Crystal, System, Theory, Remark, Result
pristine Ru(0001) slab, "band of the scissor of CH2 bonded to C and three Ru (2 modes per cell) at the reacting site after the step ZnEt* → Zn* + Et* (earlier: ZnEt2 dissociates at its bond to Et), cell area 1.0 nm²", r2SCAN+rVV10, not checked against measurements; the product may have lower forms, "integrated IR absorption intensity per cell, polarised along the surface normal 0.0 km/mol"
"OH-covered monoclinic HfO2(-111) (2.3 terminal OH nm⁻², 2.3 bridging OH nm⁻²)", "band of the bend of OH bonded to two Hf (the lower in wavenumber of 2 such; one mode per cell) at the reacting site before the step OH* + MeSO3H → O3SMe* + H2O, cell area 1.3 nm²", rev-vdW-DF2, not checked against measurements, "integrated IR absorption intensity per cell, polarised along the surface normal 29 km/mol"
(0001)-oriented β-Si3N4 with 6.0 NH2 and 6.0 NH surface species per nm², "band of the rock of NH2 bonded to Si (the highest in wavenumber of 3 such; one mode per cell) at the reacting site after the step N-H* + Hf(NEtMe)4 → N-Hf(NEtMe)3* + HNEtMe, cell area 1.5 nm²", r2SCAN+rVV10, not checked against measurements; the product may have lower forms, "integrated IR absorption intensity per cell, polarised along the surface normal 8.1 km/mol"
OH-terminated α-cristobalite SiO2(101) with 4.9 single Si-OH groups per nm², "band of the O-H stretch of OH bonded to Hf (the 3rd highest in wavenumber of 3 such; one mode per cell) at the reacting site before the step Hf-O-H* + GaMe3 → Hf-O-GaMe2* + CH4 (earlier: HfCl4 binds at O-H and loses Cl as HCl, then H2O replaces the grafted group's Cl with OH, releasing HCl (three times)), cell area 1.6 nm²", r2SCAN+rVV10, not checked against measurements, "integrated IR absorption intensity per cell, polarised along the surface normal 19 km/mol"
otherwise H-covered Si(110), "band of the Sn-H stretch of SnH3 bonded to Si (one mode per cell) at the reacting site after the step SnH4(g) → SnH3* + H* (at two bonded surface atoms (bare Si and bare Si)), 1.3 nm² cell", rev-vdW-DF2, not checked against measurements; the product may have lower forms, "integrated IR absorption intensity per cell, polarised along the surface normal 0.2 km/mol"
GaN(10-10) (bare), "band of the symmetric C-H stretch of CH3 bonded to N (2 modes per cell) at the reacting site after the step SiMe3(NMe2) → SiMe3* + NMe2*, cell area 1.0 nm²", r2SCAN+rVV10, not checked against measurements; the product may have lower forms, "integrated IR absorption intensity per cell, polarised along the surface normal 19 km/mol"
AlN(10-10) (bare), "band of the symmetric C-H stretch of CH3 bonded to Al and Si (one mode per cell) at the reacting site after the step SiMe3(NMe2) → SiMe3* + NMe2*, cell area 0.9 nm²", r2SCAN+rVV10, not checked against measurements; the product may have lower forms, "integrated IR absorption intensity per cell, polarised along the surface normal 3.2 km/mol"
amorphous InGaZnO4 with no adsorbates, "band of the rock of CH3 bonded to Al (mixed with the Zn-O stretch of O bonded to Al and three Zn; Al-C stretch of CH3 bonded to Al; the 4th highest in wavenumber of 4 such; one mode per cell) at the reacting site before the step AlMe2* → AlMe* + Me* (earlier: AlMe3 monomer dissociates at its bond to Me), cell area 1.2 nm²", GGA-PBEsol, "not checked against measurements; one small patch, and a learned potential made the glass", "integrated IR absorption intensity per cell, polarised along the surface normal 1.2 km/mol"
bare Mo(110), "band of the rock of CH3 bonded to N (mixed with the antisymmetric N-C stretch of CH3 bonded to N; the 4th highest in wavenumber of 4 such; one mode per cell) at the reacting site before the step NMe2* → NMe* + CH3* (earlier: NMe2 is adsorbed alone), 1.1 nm² cell", GGA-PBEsol, not checked against measurements, "integrated IR absorption intensity per cell, polarised along the surface normal 0.0 km/mol"
bare W(110), "band of the Mo-O stretch of O bonded to Mo and W (mixed with the W-O stretch of O bonded to Mo and W; one mode per cell) at the reacting site after the step MoO2Cl2 → MoO2Cl* + Cl*, 1.1 nm² cell", r2SCAN+rVV10, not checked against measurements; the product may have lower forms, "integrated IR absorption intensity per cell, polarised along the surface normal 3.9 km/mol"
OH-terminated α-Al2O3(0001) with 15.3 bridging OH nm⁻², "band of the bend of OH bonded to two Al (the 2nd highest in wavenumber of 3 such; 2 modes per cell) at the reacting site before the step O-H* + Si(nPr)Cl3 → O-Si(nPr)Cl2* + HCl, cell area 1.4 nm²", rev-vdW-DF2, "not checked against measurements; less sure, as it couples to atoms that were held", "integrated IR absorption intensity per cell, polarised along the surface normal 4.9 km/mol"
clean Ge(001)-(2×1) surface, "band of the wag of PH2 bonded to Ge (one mode per cell) at the reacting site after the step PH3(g) → PH2* + H* (at the two atoms of one dimer (bare Ge and bare Ge)), cell area 2.6 nm²", GGA-PBEsol, "not checked against measurements; the product may have lower forms; rough, from few k-points", "integrated IR absorption intensity per cell, summed over both in-plane polarisations 140 km/mol"